DFT results

Formula; System; Functional; Remark; Result
bare β-Si3N4(0001) slab; etch step CH3F(g) → CH3 (on 1 N) + F (on 1 Si) (CH3F breaking its C-F bond), cell area 1.50 nm²; HSE06-D3(BJ)//r2SCAN+rVV10; the surface is metastable, as it has a lower form; "theoretical HOMO–LUMO gap of the thin slab before the step, including surface states 3.77 eV; slab HOMO energy vs. vacuum before the reaction step -6.76 eV; position of the slab's lowest empty level prior to reaction, with the vacuum level set to zero -2.99 eV; theoretical energy gap E_g of the thin slab with its surface states at the transition state 1.62 eV; theoretical bandgap of the thin slab with surface states in the adsorbed-product configuration 3.59 eV"
H-terminated Si(100)-(2×1) (one H per dimer atom); "etch step (*Si)2(*SiH)SiF + HF(g) → (*Si)(*SiH)SiF2 + *SiH (HF breaking the Si-Si back bond; doped with As; As in place of a subsurface Si, two bonds from the site), cell area 1.18 nm²"; HSE06-D3(BJ)//r2SCAN+rVV10; "a state is metallic, and so sensitive to the k-mesh; for very heavy doping, and the dopant's effect is uncertain by about 0.1 eV; its electronic state is in doubt; its k-points omit Γ, so the gap may be too wide"; theoretical bandgap of the thin slab with surface states in the adsorbed-product configuration 0.06 eV
α-cristobalite SiO2(101) at a single-silanol coverage of 4.9 groups/nm²; etch step (*O)3Si(OCH3) + H2O(g) → (*O)2Si(OCH3)(OH) + *OH (H2O breaking the Si-O back bond), cell area 1.63 nm²; HSE06-D3(BJ)//r2SCAN+rVV10; -; "theoretical HOMO–LUMO gap of the thin slab before the step, including surface states 7.31 eV; slab HOMO energy vs. vacuum before the reaction step -8.57 eV; position of the slab's lowest empty level prior to reaction, with the vacuum level set to zero -1.26 eV; theoretical energy gap E_g of the thin slab with its surface states at the transition state 7.10 eV; theoretical bandgap of the thin slab with surface states in the adsorbed-product configuration 7.27 eV"